{"compound": "MgNbRuAl", "space_group": "F-43m", "method": "HSE06", "computed band gap Eg [eV]": 0.8}
{"compound": "Fe6Ni5Ir", "space_group": "Cmmm", "method": "r²SCAN", "product of resistivity and electron mean free path along the least favourable axis [×10⁻¹⁶ Ω m²]": 10.5, "current spin polarisation P [%]": 29}
{"compound": "Na2Tm2B2TeO10", "space_group": "P21/c, monoclinic", "method": "r²SCAN", "5p-projected electron count per Te site in the occupied bands": 1.3, "DOS-weighted average of E − E_VBM over occupied Te 5p states [eV]": -5.46, "2p-projected electron count per O site in the occupied bands": 5.0, "DOS-weighted average of E − E_VBM over occupied O 2p states [eV]": -2.30}
{"compound": "Hf3Zn11", "space_group": "Immm, orthorhombic", "method": "r²SCAN", "Re(ε) at 633 nm": 0.36, "imaginary part of the dielectric function at 633 nm": 19}
{"compound": "YCoIn5", "space_group": "P4/mmm, tetragonal", "method": "r²SCAN", "plasma energy ħω_p [eV]": 4.38, "Fermi velocity vF (rms) [×10⁵ m/s]": 7.24, "figure of merit ρ0λ [×10⁻¹⁶ Ω m²]": 19.2, "smallest principal plasma frequency [eV]": 3.45, "largest principal value of ωp [eV]": 4.77, "product of resistivity and electron mean free path along the most favourable axis [×10⁻¹⁶ Ω m²]": 16.5}
{"compound": "Tl3BiPu2Te6", "space_group": "C2/m, monoclinic", "method": "HSE06", "computed Eg^dir [eV]": 1.00}
{"compound": "Cs2ReBr5Cl", "space_group": "I4mm, tetragonal", "method": "r2SCAN+rVV10", "volume [A^3/atom]": 33}
{"compound": "HfCu4Si2", "space_group": "P42/mnm, tetragonal", "method": "r²SCAN", "Fermi-level density of states [per eV per atom]": 0.32}